Simulation summary

Formula  Space group  System  Method  Remark  Specific surface energy [J/m²]
AuAg (101̄1)  R3̄m  7.5 Å thick film  DFT-PBE  -  0.85
titanium monosilicide (0 1 0)  Cmmm  10.5 Å thick film  DFT-PBE  -  1.17
W2MoGe2Si4  C2/m  (010) surface, 6.9 Å film  DFT-PBEsol  -  2.30
NiAl4  I4/m  (001) surface, 7.7 Å film  revPBE  doubtful: it includes the strain energy of another functional's geometry  0.76
Ti₃CN₂ (101̄0)  P3̄m1  10.5 Å thick film  DFT-PBE  -  2.95
TiTa₂Si₆ (0 0 1)  C222  6.6 Å thick film  vdW-DF2  doubtful: it includes the strain energy of another functional's geometry  1.93
zincblende cadmium sulfide (1 1 0)  -  4.2 Å thick film  PW91  doubtful: it includes the strain energy of another functional's geometry  0.29
CoNiSi₄ (1 0 0)  P4/nmm  5.6 Å thick film  DFT (LDA)  doubtful: it includes the strain energy of another functional's geometry  1.93
Nb₂CN (112̄0)  P3m1  8.3 Å thick film  vdW-DF-C09  doubtful: it includes the strain energy of another functional's geometry  1.93
InAlO₃ (112̄0)  R3m  9.7 Å thick film  DFT-r2SCAN  -  1.47
Al2PAs  P3m1  (11-20) surface, 11.9 Å film  PBE+D2  doubtful: it includes the strain energy of another functional's geometry  0.87
Ta2NbCN2  Amm2  (010) surface, 18.5 Å film  DFT-PBE  -  3.11